compound & space group & system & functional & remark & result \\
\hline
amorphous indium-zinc oxide (5:1 In:Zn) & - & O atom (bonded to 3 In and 1 Zn; 3.92 Å from the defect) at an O vacancy (charge +2; the missing O was bonded to 3 In; nearest metals In at 2.3 Å, In at 2.5 Å, In at 3.2 Å, In at 3.6 Å and In at 3.7 Å) & r2SCAN meta-GGA & such values missed their lab check; a learned potential made the glass; includes a lasting rearrangement of the glass & C_Q(¹⁷O) 2.97 MHz; asymmetry parameter η of the electric field gradient tensor 0.15 \\
reaction Rh(acac)(cod)* → Rh(cyclo[CH2CH2CHCHCH2CHCHCH])(acac)* + H* on Rh(211) precovered with 7.3 CO per nm² & - & 1.78 nm² cell, acac: acetylacetonate, cod: 1,5-cyclooctadiene & RPBE//rev-vdW-DF2 & any barrier to entering the layer is left out & saddle-point energy with respect to the gaseous reactant 4.35 eV \\
single Ga adatom on the Ti(0001) surface & - & - & DFT (PBEsol) & the same calculation in r2SCAN+rVV10 missed its lab check on barriers; the program warned about an electronic state & lowest-barrier direction's hop activation energy 0.085 eV \\
cubic boron nitride & - & $\mathrm{C_{N}}$-$\mathrm{C_{N}}$ pair, charge state +1, total spin 1/2, approximate point group C2v & HSE06 hybrid DFT & - & sum of B atomic spin populations 0.12 electrons; sum of C atomic spin populations 0.33 electrons; sum of N atomic spin populations 0.56 electrons \\
reactant complex of the gas-phase abstraction Ni(EtCp)2 + CH3 → Ni(cyclo[C(CH2CH2)CHCHCHCH])(EtCp) + CH4 & - & doublet spin state & ωB97M-V//ωB97X-D3(BJ) & not checked against measurements & relative enthalpy ΔH at 298 K (isolated reactants taken as zero) -25.7 kJ mol⁻¹ \\
bixbyite diindium trioxide & Ia$\bar{3}$ & $\mathrm{O_{i}}$, charge -2, C3 symmetry, local vibrational mode: the highest of 3, 2-fold degenerate & r2SCAN meta-GGA & - & kinetic-energy weight of the mode on the O neighbor 2.56 Å from the defect's O that ranks first of 3 such atoms 0.20; fraction of the mode's kinetic energy on the 2nd-highest of the 3 O atoms 2.56 Å from the defect's O 0.18; fraction of the mode's kinetic energy on the 3rd-highest of the 3 O atoms 2.56 Å from the defect's O 0.18; fraction of the mode's kinetic energy localized on the defect's O atom 0.17; normalised kinetic energy distribution (KED) weight of the O atom contributing more to the mode out of 2 nearby 0.04; squared amplitude of the normalized mass-weighted eigenvector on a nearby O atom (smaller value of 2 such atoms) 0.03 \\
an extra Co atom in amorphous SnO2 & - & Fermi level at mid-gap & r2SCAN meta-GGA & not checked against measurements; a learned potential made the glass & ground-state charge state 2 e \\
zinc-blende indium monophosphide & - & $\mathrm{In_{i}}$, minimum-energy configuration at every charge state & HSE06 hybrid DFT & - & change in defect formation energy at -1.5% volumetric strain under hydrostatic deformation, charge state +3, Fermi level at the VBM 223 meV; change in defect formation energy at +1.5% volumetric strain under hydrostatic deformation, charge state +3, Fermi level at the VBM -215 meV; ΔE$_{form}$ (-2% biaxial strain, (001) plane, q = +3, E$_F$ at VBM) 496 meV; ΔE$_{form}$ (+2% biaxial strain, (001) plane, q = +3, E$_F$ at VBM) 109 meV; strain-induced shift in formation energy for charge state q = +3 with E$_F$ at the valence band maximum, uniaxial stress along [110], ε = -1% 221 meV; strain-induced shift in formation energy for charge state q = +3 with E$_F$ at the valence band maximum, uniaxial stress along [110], ε = +1% 29 meV \\
diamond cubic elemental silicon & Fd$\bar{3}$m & $\mathrm{Se_{Si}}$-$\mathrm{Sn_{Si}}$ pair, charge +1, spin 1/2, about C3v symmetry, nucleus: Se with 3 Si at 2.51 Å and 1 Sn at 2.71 Å, part of the defect, 2.51 Å from the atom with the most spin & PBEsol on HSE06 geometries & probably depends on the cell's size; the isotropic part lacks core polarization; in a test radical the isotropic part was over 25% off the all-electron value & Fermi contact hyperfine parameter a of ⁷⁷Se 1295 MHz; uniaxial hyperfine parameter (A∥ − A$_{iso}$)/2 of selenium-77 2.76 MHz \\
monoclinic ZrO2 & P21/c & Sc on Zr's site next to a vacancy of O, charge 0, spin 1/2, on the O site with 3 Zr at a mean 2.09 Å, about C1 symmetry, nucleus: Sc with 6 O at 2.06 to 2.22 Å, part of the defect, 4.16 Å from the atom with the most spin & DD-PBE0 on HSE06 geometries & transition-metal guests' couplings missed their lab check & a$_{iso}$(⁴⁵Sc) 34.2 MHz; ⁴⁵Sc dipolar hyperfine coupling constant T (A$_∥$ = a$_{iso}$ + 2T) 6.87 MHz \\
aluminium nitride & P6$_3$mc & periodically ordered alloy containing 1 Bi_N per 8 N lattice sites, wurtzite phase, neutral Al$_8$N$_7$Bi cell with P3m1 symmetry, under uniaxial tensile stress in the [0001] direction & r2SCAN meta-GGA & not checked against measurements; earlier instabilities weren't tested & tensile σ$_{ideal}$ (first true-stress peak) 21.0 GPa; nominal tensile strain at the stress maximum 9.4 %; Δσ$_{ideal}$/σ$_{ideal}$(pure host) -50.8 % \\
wurtzite gallium mononitride & P6$_3$mc & $\mathrm{Ge_{Ga}}$-$\mathrm{N_{i}}$ pair, charge +1, spin 1/2, about C1 symmetry, nucleus: Ga with 4 N at 1.91 to 1.94 Å, 2.64 Å from the atom with the most spin & r2SCAN on HSE06 geometries & - & C$_Q$(⁶⁹Ga) 28.3 MHz; net unpaired spin inside the atomic Voronoi polyhedron 0.018 electrons \\
reaction Sc(Me-amd)(Cp)* → Sc(Cp)* + Me-amd* on Sc/Si-terminated ScSi(010) (axes c < a < b) & - & Me-amd: N,N'-dimethylacetamidinate & r2SCAN+rVV10//rev-vdW-DF2 & the same calculation in rev-vdW-DF2 missed its lab check & activation barrier relative to the adsorbed reactant 1.85 eV \\
SiH$_3$Cl adsorbed on the silicon-terminated (112) face of tetragonal WSi$_2$ already covered with 8.0 chlorine atoms per square nanometer & - & cell cross-section 1.24 nm^2 & optB88-vdW//rev-vdW-DF2 & the same calculation in rev-vdW-DF2 missed its lab check on clean surfaces; the surface itself rearranges; the layer has a lower arrangement that the search missed; may include a further rebuilding of the surface & adsorption energy E$_{ads}$ (negative = bound) -0.34 eV; change in adsorption energy relative to the clean surface (positive = weaker binding) 0.05 eV \\
molybdenum hemicarbide & Pbcn & Ti diffusion by exchange with a vacancy, substituting for Mo, with an Mo vacancy partner, cell setting a < c < b & RPBE on r2SCAN geometries & not checked against measurements & solute–vacancy binding energy (positive = attractive) 0.01 eV \\
amorphous In-Zn oxide (In:Zn = 1:2) & - & Zn atom (neighbours O at 1.95, 1.98, 2.03, 2.10 and 2.46 Å; nearest metal Zn at 2.70 Å), defect-free, quenched sample 3 & LAK ΔSCF on r2SCAN geometries & not checked against measurements; a learned potential made the glass & XPS chemical shift ΔE$_b$ of the Zn 2p level relative to its mean in the defect-free film 0.03 eV \\
(0001) face of 4H-SiC fully covered with OH, one on each surface Si atom & - & ordered monolayer of the aminosilane C16H37NSi (O-H* + R-SiMe2(NMe2) → O-SiMe2R* + HNMe2, R = dodecyl), grafting density 3.05 molecules/nm², 1 per simulation cell & r2SCAN+rVV10 on rev-vdW-DF2 geometries & not checked against measurements; on the hexagonally stacked one of this polytype's two terraces; the reference surface relaxed to a lower form & per-molecule reaction energy ΔE$_r$ (from the uncoated surface and gaseous reactant, ΔE$_r$ < 0 favorable) -0.93 eV \\
hexagonal germanium(IV) oxide & - & $\mathrm{F_{O}}$-$\mathrm{Si_{Ge}}$ pair, charge +1, C1 symmetry, local vibrational mode: the 2nd highest of 9 & r2SCAN meta-GGA & its lab check passed, but had no case like this; may lie within the host's longitudinal optical band & harmonic wavenumber 1034 cm⁻¹; wavenumber ν̃ in the harmonic approximation (Si-30 replacing Si-28 on the defect's Si site) 1026 cm⁻¹ \\
gas-phase dissociative electron attachment e⁻ + SbCl2(NEt2) → SbCl(NEt2) + Cl⁻ & - & - & PBE0-D3(BJ)//ωB97X-D3(BJ) & not checked against measurements & thermochemical onset at 0 K -0.04 eV \\
inverse spinel dizinc stannate & P4$_1$22 & $\mathrm{As_{O}}$, 8d site, nearest neighbors 3 Zn + 1 Sn, mean bond length 2.04 Å, Δμ = 0 relative to the pure elements & r2SCAN with HSE06 band edges & an unsure finite-size correction; not checked against measurements & defect formation energy E^f for a mid-gap Fermi level 4.74 eV; equilibrium charge state for a mid-gap Fermi level 3 e \\
dissociation of adsorbed SiH$_2$Cl$_2$ into adsorbed SiH$_2$Cl and Cl on PF$_3$-precovered Ni/Si-terminated NiSi(111) (2.6 PF$_3$/nm²) & - & cell cross-section 1.16 nm^2 & RPBE//rev-vdW-DF2 & the saddle is mainly another motion than the bond's breaking & activation barrier for the back reaction starting from separately adsorbed products 1.93 eV; saddle-point energy with respect to the gaseous reactant 1.36 eV \\
surface reaction CH$_3$OH_ads → CH$_2$OH_ads + H_ads on Ir(111) with 2.9 × 10¹⁴ cm⁻² of preadsorbed PF$_3$ & - & cell cross-section 1.03 nm^2 & harmonic transition-state theory on r2SCAN+rVV10//rev-vdW-DF2 & the same calculation in rev-vdW-DF2 missed its lab check on clean surfaces' barriers; any barrier to entering the layer is left out & decadic logarithm of the reactive sticking coefficient at 300 °C in the absence of blocking by the layer -1.6 \\
reaction AlH3(N(CH3)3)* → AlH2(N(CH3)3)* + H* on Al-terminated Al3Ti(110) precovered with 17.9 Ti per nm² & - & cell cross-section 1.4 nm^2 & r2SCAN+rVV10//rev-vdW-DF2 & the same calculation in rev-vdW-DF2 missed its lab check on clean surfaces' barriers; the surface itself rearranges; the program warned about an electronic state; the top lies below the separated reactants or products & saddle-point energy with respect to the gaseous reactant -4.56 eV; E$_{TS}$(covered) − E$_{TS}$(clean), both relative to the gas phase -2.94 eV \\
aluminium & Fm$\bar{3}$m & random distribution of Ag on the Al sublattice, defect-to-lattice-site ratio 2.9:100 & DFT (PBEsol) & - & minimum interatomic distance r$_{min}$ for Ag-Ag pairs 2.91 Å; minimum interatomic distance r$_{min}$ for Ag-Al pairs 2.80 Å; minimum interatomic distance r$_{min}$ for Al-Al pairs 2.82 Å \\
monoclinic gallium sesquioxide & - & $\mathrm{O_{i}}$, total spin moment of 1 μB in the +1 charge state and 0 μB in the 0 charge state & r2SCAN meta-GGA & from an extrapolated curve; such barriers missed their lab check, and real ones can be far lower & E$_b$ (Marcus), electron capture, q = +1 0.19 eV \\
In-Ga-Zn oxide (amorphous, 1:4:1 metal atomic ratio) & - & O atom (neighbours Ga at 1.81 Å (which has 4 O), Zn at 1.93 Å (4 O), Ga at 2.02 Å (4 O); 2.62 Å from the defect) at interstitial H (charge -1; as H on metal; nearest metals Ga at 1.6 Å, Zn at 2.7 Å, Ga at 3.1 Å, Ga at 3.2 Å and Zn at 3.3 Å) & r2SCAN ΔSCF & not checked against measurements; a learned potential made the glass; usually not the lowest form at this charge; without the cell's charged background, about 0.2 eV higher per unit of positive charge & XPS chemical shift ΔE$_b$ of the O 1s level relative to its mean in the defect-free film -0.51 eV \\
water attack on the SiN_x model cluster Si(NH$_2$)$_3$-NH$_2$ in the aqueous phase with rupture of the Si–N bond & - & 6 additional explicit water molecules, pure water, associative pathway, not the lowest one found & ωB97M-V/C-PCM//B3LYP-D4 & this method missed its lab check; ωB97M-V's Si-N barriers are far below those from measured etch rates & effective activation Gibbs energy at 25 °C (maximum rise above the lowest preceding minimum, reactants included) 83.7 kJ mol⁻¹ \\
an N dangling bond (backed by two Si) with added F near the interface of Si3N4 on the polar faces of Al0.25Ga0.75N & - & 4.6 Å into the amorphous Si3N4 from interface 2, the N face, (000-1), of Al0.25Ga0.75N against Si3N4 & HSE06 hybrid DFT & one site in one model; a metastable level; a lower structure may be missing; a nearby site is lower; a lower state of another sort isn't counted; the defect moves or rebonds away from this site; the carrier is trapped on other atoms nearby; this method missed its lab check & trap energy E$_T$ − E$_V$ for the +1/0 transition, with respect to the Al$_{0.25}$Ga$_{0.75}$N valence band 1.41 eV \\
bare Co(0001) & - & surface Co atom (bonded to 9 Co, and to F of the adsorbate; 0.1 Å above the adsorbate-free surface's top heavy atom; one of 3 alike) beside adsorbed atomic F, coverage 1.19 per nm² & RPBE ΔSCF on r2SCAN+rVV10 geometries & its lab check passed, but had no case like this; its calibration, in a metal, may not carry over; about the mean of a spin-split line & E$_B$(Co 2p3/2) (E$_F$ = 0, calibrated to one experimental line) 778.11 eV \\
an extra Co atom in amorphous MgAl2O4 & - & charge +2, Fermi level at mid-gap, mean over cells' lowest sites & r2SCAN meta-GGA & not checked against measurements; a learned potential made the glass & solution energy relative to bulk Co 1.87 eV; solution energy relative to an isolated Co atom -2.76 eV \\
gas-phase dissociative ionization e⁻ + MgPhCl → MgCl⁺ + Ph + 2 e⁻ & - & - & B2GP-PLYP-D3(BJ)//ωB97X-D3(BJ) & not checked against measurements & thermochemical onset at 0 K 10.87 eV \\
Nb & Im-3m & interstitial B, most stable site, B next to 6 Nb & r2SCAN meta-GGA & - & nearest B–Nb separation 2.14 Å; distance from B to the nearest ideal Nb lattice site 1.66 Å \\